DFT results

Compound & Symmetry & Case & Functional & γ$_{surf}$ [J/m^2] \\
\hline
Sc$_3$AlB & Pm$\bar{3}$m, #221 & (110)-oriented surface & r2SCAN & 1.5 \\